Calculated properties

[r2SCAN+D3(BJ)] S₂Se₂SnTa (Pm, no. 6), Cl-on-Se substitution (Cl_Se) (next to 2 Sn and 1 Ta), 1 in 8: density of states within about 0.4 eV of the Fermi level = 0.291 states/eV per atom
[SevenNet-0 (machine-learned potential)] NbO₅Ta (Pmc2₁, no. 26), neutral Nb-on-Ta antisite defect (Nb_Ta), 28-atom cell, from the pure elements: formation energy = 1.03 eV
[DFT (LDA)] Pb3S2Se (Immm), (001) surface, 12.7 Å film (remark: doubtful: it includes the strain energy of another functional's geometry): surface energy = 0.62 J/m²
[DFT-PBEsol] C₂NbSi(101̄0) slab (P6₃mc, no. 186), 8.3 Å film: mean distance to the nearest neighbour = 1.922 Å, distance between the film's outermost nuclei = 6.577 Å, shortest distance between two atoms = 1.821 Å